CoNi3Sn4 (R3, no. 146) / DFT-r2SCAN (remark: doubtful: it includes the strain energy of another functional's geometry) / E_form: 0.10 eV atom⁻¹
Nb5O12 (C2, no. 5) / DFT-PBEsol (remark: doubtful: it includes the strain energy of another functional's geometry) / E_form: -2.57 eV atom⁻¹
PdPt3 (R-3m, no. 166) / WC (remark: doubtful: it includes the strain energy of another functional's geometry) / E_form: -0.02 eV atom⁻¹
KScHf2O6 (Amm2, no. 38) / DFT (LDA) (remark: doubtful: it includes the strain energy of another functional's geometry) / E_form: -3.50 eV atom⁻¹
CuInO2 (P4mm, no. 99) / PBE+D3 (remark: doubtful: it includes the strain energy of another functional's geometry) / E_form: -0.70 eV atom⁻¹
beta-quartz SiO2 / AM05 / E_form: -2.75 eV atom⁻¹ [lab value: SiO2 (α quartz, P3121): formation enthalpy -911 kJ/mol, or -3.15 eV/atom (298.15 K)]
BiSb3Se3Te3 (R3m, no. 160) / r²SCAN+rVV10 (remark: doubtful: it includes the strain energy of another functional's geometry) / E_form: -0.22 eV atom⁻¹
ordered Hg0.5Zn0.5Te (Pmn2_1, no. 31) / rev-vdW-DF2 / E_form: -0.10 eV atom⁻¹
FeCo2Ni (I4/mmm, no. 139) / SevenNet-l3i5 (machine-learned potential) / E_form: -0.06 eV atom⁻¹
ScBN2 (P-3m1, no. 164) / rVV10 / E_form: -0.17 eV atom⁻¹
CoPd (P6_3/mmc, no. 194) / DFT-r2SCAN / E_form: 0.09 eV atom⁻¹
CdGeCO (R3m, no. 160) / SevenNet-0 (machine-learned potential) / E_form: 0.34 eV atom⁻¹